DFT results

Q: What does RPBE give for Sn3/Ag(111) (most stable structure located, not reacted with the substrate) (remark: the same calculation in r2SCAN+rVV10 missed its lab check)?
A: The island binding energy per atom with respect to well-separated adatoms (> 0 if bound) is 0.53 eV, the energy required to detach a single atom from the cluster onto the bare surface as an isolated adatom is 0.89 eV and the binding energy per atom relative to free atoms (positive = bound) is 2.78 eV.

Task: estimate the r²SCAN ΔSCF on r²SCAN+rVV10 geometries result for an O atom (in C5CrO5; bonded to C, and to Hf of the surface; one of 2 alike) of the adsorbed product of the step Cr(CO)6 → Cr(CO)5* + CO on monoclinic HfO₂(1̄11) hydroxylated to 2.3 bridged and 2.3 terminal OH groups/nm² (areal coverage of 0.76 per square nanometer) (remark: not checked against measurements; the product may have lower forms).
Answer: O 1s binding-energy shift excluding final-state relaxation, relative to O bound to C in gaseous Cr(CO)₆ -0.15 eV